* fluorinated rutile GeO2(110), with 5.6 terminal F and 5.6 bridging F per nm², etch step *GeF2 + HF(g) → *GeF2-F + H (on 1 O) (HF splitting its H-F bond), at a site with one Ge that starts bonded to O at 1.84, O at 1.84, O at 1.86, O at 1.86, F at 1.92 and F at 1.92 Å, 1.07 nm² cell: HSE06-D3(BJ)//r2SCAN+rVV10 (remark: not checked against measurements; other bonds change too; sensitive to the slab's thickness; the product isn't quite the equation's) E(product) − E(separated reactants) 1.29 eV